Simulation summary

Task: estimate the LAK result for SrMg<sub>2</sub>Pd in Cmcm (remark: doubtful: it includes the strain energy of another functional's geometry).
Answer: E<sub>form</sub> -0.41 eV per atom

Task: estimate the DFT (r2SCAN) result for MnAl2Si in P63/mmc.
Answer: E<sub>form</sub> -0.20 eV per atom

Task: estimate the rVV10 result for RuF2I2 in Cmmm.
Answer: E<sub>form</sub> -1.21 eV per atom

Task: estimate the DFT (r2SCAN) result for CaIn<sub>2</sub>I<sub>4</sub> in C2/m.
Answer: E<sub>form</sub> -1.22 eV per atom

Q: What does hybrid DFT (HSE06) give for YLuAu<sub>2</sub>In<sub>4</sub> in Amm2?
A: The E<sub>form</sub> is -0.57 eV per atom.

Q: What does LAK give for Zn<sub>3</sub>BeN<sub>2</sub>O in P4/mmm?
A: The E<sub>form</sub> is -0.56 eV per atom.

Task: estimate the DFT-PBEsol result for Y<sub>3</sub>PdIn<sub>5</sub> in P-62m.
Answer: E<sub>form</sub> -0.66 eV per atom

Task: estimate the OFR2 result for ordered Cd<sub>0.6</sub>Zn<sub>0.4</sub>S<sub>0.2</sub>Te<sub>0.8</sub> in Cm (remark: doubtful: it includes the strain energy of another functional's geometry).
Answer: E<sub>form</sub> -0.52 eV per atom

Q: What does DFT (LDA) give for Ba<sub>2</sub>OsBiO<sub>6</sub> in R-3?
A: The E<sub>form</sub> is -2.26 eV per atom.

Task: estimate the hybrid DFT (HSE06) result for LaIrAl<sub>6</sub> in P4/mmm (remark: doubtful: it includes the strain energy of another functional's geometry).
Answer: E<sub>form</sub> -0.66 eV per atom

Q: What does vdW-DF-cx give for Al4Ag2PtCo in P4mm, No. 99 (remark: doubtful: it includes the strain energy of another functional's geometry)?
A: The E<sub>form</sub> is -0.38 eV per atom.

Q: What does DFT (r2SCAN) give for Sc<sub>3</sub>Ga<sub>3</sub>WO<sub>12</sub> in R3?
A: The E<sub>form</sub> is -2.81 eV per atom.

Q: What does DFT-PBEsol give for Cs<sub>2</sub>LiCrF<sub>6</sub> in P-3m1?
A: The E<sub>form</sub> is -2.85 eV per atom.

Task: estimate the DFT (r2SCAN) result for CsAg<sub>2</sub>P in I4<sub>1</sub>/amd.
Answer: E<sub>form</sub> -0.19 eV per atom

Task: estimate the hybrid DFT (HSE06) result for AsSbSTe2 in Cm (remark: doubtful: it includes the strain energy of another functional's geometry).
Answer: E<sub>form</sub> 0.13 eV per atom

Task: estimate the SevenNet-l3i5 (machine-learned potential) result for BaCdSn<sub>2</sub>O<sub>6</sub> in R32.
Answer: E<sub>form</sub> -1.73 eV per atom

Q: What does N12 give for Rb<sub>2</sub>CuPo<sub>2</sub> in Ibam (remark: doubtful: it includes the strain energy of another functional's geometry)?
A: The E<sub>form</sub> is -0.38 eV per atom.

Q: What does MS-PBEl give for Au2Cu3NiSn2 in Amm2 (remark: doubtful: it includes the strain energy of another functional's geometry)?
A: The E<sub>form</sub> is -0.04 eV per atom.

Task: estimate the DFT-PBEsol result for ordered Sn<sub>0.5</sub>Si<sub>0.5</sub>O<sub>2</sub> in P312 (P312 site ordering, fraction of unlike pairs = 88%).
Answer: E<sub>form</sub> -2.09 eV per atom

Q: What does SevenNet-0 (machine-learned potential) give for In5AlN3As3 in P3m1?
A: The E<sub>form</sub> is 0.12 eV per atom.

Q: What does DFT (r2SCAN) give for AlB2-type WB2 in P6/mmm (remark: doubtful: it includes the strain energy of another functional's geometry)?
A: The E<sub>form</sub> is -0.05 eV per atom.

Q: What does SCAN give for InGa<sub>3</sub>N<sub>3</sub>As in R3m (remark: doubtful: it includes the strain energy of another functional's geometry)?
A: The E<sub>form</sub> is -0.33 eV per atom.

Q: What does DFT-PBEsol give for In2SnSTe2 in P3m1?
A: The E<sub>form</sub> is -0.31 eV per atom.

Task: estimate the DFT-PBEsol result for SrLaAgZn in Cm.
Answer: E<sub>form</sub> -0.20 eV per atom

Task: estimate the rev-vdW-DF2 result for ZrSnTe<sub>4</sub> in Cmc2<sub>1</sub>.
Answer: E<sub>form</sub> -0.54 eV per atom

Task: estimate the r²SCAN+D3(BJ) result for SrBi2S4 in R3m (R3m order with 10% unlike pairs).
Answer: E<sub>form</sub> -0.92 eV per atom

Q: What does DFT-PBEsol give for BaHfPd<sub>2</sub>Sb<sub>2</sub> in P-3m1?
A: The E<sub>form</sub> is -0.88 eV per atom.

Task: estimate the DFT (r2SCAN) result for BeSiN2 in Pca21.
Answer: E<sub>form</sub> -1.33 eV per atom

Task: estimate the DFT (LDA) result for Co<sub>3</sub>NiGe<sub>4</sub> in C2/m (remark: doubtful: it includes the strain energy of another functional's geometry).
Answer: E<sub>form</sub> -0.34 eV per atom

Q: What does vdW-DF-cx give for TlBiTe in Pnma (remark: doubtful: it includes the strain energy of another functional's geometry)?
A: The E<sub>form</sub> is -0.11 eV per atom.

Task: estimate the vdW-DF2 result for WAlS<sub>4</sub> in Pmmm (remark: doubtful: it includes the strain energy of another functional's geometry).
Answer: E<sub>form</sub> -0.69 eV per atom

Task: estimate the r²SCAN-L result for Ti<sub>2</sub>S in P6<sub>3</sub>/mmc.
Answer: E<sub>form</sub> -1.05 eV per atom